DFT results

* (110) WMoSi₂ surface in P4mm, tetragonal, 13.4 Å film: r²SCAN+SOC theoretical energy band gap 0.00 eV
* CuBiSeTe, Se_Te⁰ in a sheet, 32-atom cell: r²SCAN E_vac − E_VBM 5.13 eV
* (11-20) ThCd₂ surface in P6/mmm, hexagonal, 12.5 Å film: r²SCAN vacuum work function 3.94 eV
* BiAlB2O6 in C2: SevenNet-0 (machine-learned potential) Debye temperature from elastic constants 265.6 K
* Zr2TiTe6 in C2/m, sheet, 2 layers: DFT-LDA vacuum work function 5.20 eV
* Y2NiZn, (110) film, about 10 Å thick: BEEF-vdW vacuum work function 3.40 eV
* (100) KAuCl₂ surface in C2/m, monoclinic, 16.3 Å film: WC (remark: doubtful: it includes the strain energy of another functional's geometry) surface energy σ 0.06 J m-2
* beta-TaNO in P2₁/c, monoclinic, P_N, 4.17% P: GGA-PBEsol (remark: doubtful: the cell isn't fully relaxed) theoretical largest energy gap near the Fermi level 1.221 eV, theoretical energy gap between occupied and unoccupied states 1.221 eV; vs measured: undoped TaNO (P21/c): band gap = 2.5 eV
* Hf3Te2 in I4/mmm, Zn substituting for Hf (10-fold site), 1 in 15: rVV10 density of electronic states g(E) within roughly 0.4 eV on either side of the Fermi level 0.568 states/eV per atom
* HgZn₅Te₆ in R3, rhombohedral: r²SCAN+D3(BJ)+SOC theoretical largest energy gap near the Fermi level 1.056 eV, theoretical energy gap between occupied and unoccupied states 1.056 eV
* ZrFeCo₂ in C2/m, monoclinic: r²SCAN+rVV10 density of electronic states g(E) within roughly 0.4 eV on either side of the Fermi level 0.864 states/eV per atom, near-E_F spin polarization -38.70 %, largest single-site spin moment (m_max) 2.785 Bohr magnetons
* CoCu3Al4 in P4/mmm: WC net magnetization 0.03 μB/atom
* Hf₄O in Pm-3m, cubic, Oᵢ⁰, 40-atom cell, Hf-rich: PET-OMAD-S (machine-learned potential) E_form 0.76 eV
* Sr2CoCuP2 in P-6m2, (11-20) surface, 5.9 Å film: GGA-PBEsol vacuum work function 3.11 eV
* Ti₅Si₃ in P6₃/mcm, hexagonal: MVS density of electronic states g(E) within roughly 0.4 eV on either side of the Fermi level 0.627 states/eV per atom
* (001) CaO₂ surface in Immm, orthorhombic, 13.7 Å film: HSE E_vac − E_VBM 4.84 eV
* Bi₃Sb₅O₄S₈ in Imm2, orthorhombic: r²SCAN+D4 (remark: doubtful: it includes the strain energy of another functional's geometry) formation energy from the elements -0.75 eV per atom
* Ti₅Fe₄Ga in P4/mmm, tetragonal: SevenNet-0 (machine-learned potential) lowest Γ-point phonon frequency excluding acoustic modes (imaginary reported as negative) 32.03 cm-1
* ScAl₂Si in I-4m2, tetragonal: PET-MAD-S 1.6 (machine-learned potential) G_H 69.71 GPa, Hill Young's modulus E_H 166.4 GPa, single-crystal elastic constant C11 159.2 GPa, single-crystal elastic constant C12 68.25 GPa, single-crystal elastic constant C13 40.88 GPa, single-crystal elastic constant C33 194.8 GPa
* Pd2Cu2Sn in C2/m, (100) surface, 12.6 Å film: r²SCAN+SOC density of electronic states g(E) within roughly 0.2 eV on either side of the Fermi level 0.385 states/eV per atom
* (11-20) ZnSe surface in R3m, rhombohedral, 8.0 Å film: Stillinger-Weber (force field) surface energy σ 0.95 J m-2; vs measured: ZnSe (F-43m): surface energy = 0.6 J/m² ((110) face, fracture energy, fracture experiments)
* Ba₃MnSb₂O₆ in P-3m1, trigonal: r²SCAN net magnetization 0.37 μB/atom
* Ba₂SrSeO₆ in Fm-3m, cubic, S_O, 1 in 24: r²SCAN mean nearest-neighbor distance d_NN of the dopant site 2.192 Å, volumetric strain based on volume per atom 3.715 %
* zinc-blende InAs, P_In, 1 in 16: HSE12 theoretical largest energy gap near the Fermi level 0.644 eV, theoretical energy gap between occupied and unoccupied states 0.644 eV; vs measured: undoped InAs (cubic, F-43m): band gap = 0.36 eV (300 K)
* Y2Se3 in Fddd: r²SCAN formation energy from the elements -2.21 eV per atom
* Ti6IrGe2 in P-62m: r²SCAN+SOC density of electronic states g(E) within roughly 0.4 eV on either side of the Fermi level 0.963 states/eV per atom
* TiSn₂PtS₈ in P2/m, monoclinic: r²SCAN+D3(BJ) density of electronic states g(E) within roughly 0.4 eV on either side of the Fermi level 0.158 states/eV per atom
* Lu₂Ni₂In in P4/mbm, tetragonal: GGA-PBEsol volume per atom 18.1 Å^3/atom
* Mg4GaSn in P4/mmm, (101) surface, 11.4 Å film: GGA-PBEsol surface energy σ 0.62 J m-2
* InAl₄As₃Sb₂ in C2, monoclinic, Be_Al (next to 2 As and 2 Sb), 1 in 12: SCAN+rVV10 theoretical largest energy gap near the Fermi level 1.295 eV, theoretical energy gap between occupied and unoccupied states 0.000 eV
* (110) Sc₂NiAg surface in P4/mmm, tetragonal, 9.0 Å film: HSE (remark: doubtful: it includes the strain energy of another functional's geometry) surface energy σ 1.21 J m-2
* Sc4AsPSb2 in P4/mmm: rev-vdW-DF2 (remark: doubtful: it includes the strain energy of another functional's geometry) excess enthalpy over a mechanical mixture of P4/mmm Sc₂AsSb and P4/mmm Sc₂PSb 2.045 meV per atom